Calculated properties

r²SCAN gives BaSrCeZrO6 (space group P-1) a lattice thermal conductivity in its best direction at 300 K by the Boltzmann equation in r2SCAN of 1.73 W/(m K).